First-principles data

(Sr, Nb) co-doped monoclinic Hf0.5Zr0.5O2 (P21/c) with 6.25% Sr and 12.5% Nb on the cation sites, stress-free, one quasi-random Hf13Zr13Nb4Sr2O64 cell by r²SCAN+rVV10 → mean Bader charge of Nb 2.86 e, mean Bader charge of Hf 2.72 e, mean Bader charge of Zr 2.68 e, mean Bader charge of Sr 1.59 e, mean Bader charge of O -1.33 e